Task: estimate the PBEsol result for the (100) surface of KAgF3 (Pnma) (12.3 Å film).
Answer: work function 6.12 eV

Q: What does PBEsol give for the (100) facet of Ca2IrPdZn (Imm2, no. 44) (8.3 Å film)?
A: The work function is 3.31 eV.

Task: estimate the PBEsol result for the (110) surface of Ca2RuRhO6 (C2/m) (11.9 Å film).
Answer: work function 4.72 eV

Task: estimate the PBEsol result for the (100) facet of Ga2Rh2Sr (P4/nmm, no. 129) (8.7 Å film).
Answer: work function 3.79 eV

Q: What does PBEsol give for the (010) facet of C6TaV5 (C2/m, no. 12) (4.4 Å film)?
A: The work function is 4.49 eV.

Q: What does LDA give for the (11-20) surface of SrAgCu (P-6m2) (6.7 Å film)?
A: The work function is 3.01 eV.

Task: estimate the r2SCAN result for a film, in (10-10) orientation, of CHfNbSn (about 8 Å thick, with Al for the outermost Sn).
Answer: work function 3.90 eV

Task: estimate the BEEF-vdW result for the (11-20) facet of AlC2Nb4P (P-6m2, no. 187) (4.8 Å film).
Answer: work function 4.12 eV

Q: What does PBEsol give for the (110) facet of IrMnSnTi (F-43m, no. 216) (4.4 Å film) (remark: doubtful)?
A: The work function is 4.41 eV.

Task: estimate the vdW-DF3-opt1 result for the (10-10) surface of Rh2Au3Zn4 (P-3m1) (7.4 Å film).
Answer: work function 4.82 eV

Task: estimate the r2SCAN result for the (10-10) facet of AlNbTi (P63/mmc, no. 194) (7.9 Å film).
Answer: work function 4.00 eV

Task: estimate the TASK result for a film, in (110) orientation, of BaInSr (about 14 Å thick).
Answer: work function 2.35 eV

Task: estimate the HSE06 result for a film, in (100) orientation, of Pt5Sc2Zn (about 8 Å thick (on the ordered crystal's own axes), with Ir for the outermost Pt).
Answer: work function 4.04 eV

Task: estimate the PBEsol result for a film, in (110) orientation, of CoFe (about 8 Å thick).
Answer: work function 4.98 eV

Q: What does HSE06 give for the (010) facet of Ge2NiSr2 (C2/m, no. 12) (4.3 Å film)?
A: The work function is 2.56 eV.

Q: What does HISS give for the (110) facet of C3Ti2Zr (I4/mmm, no. 139) (8.9 Å film)?
A: The work function is 4.30 eV.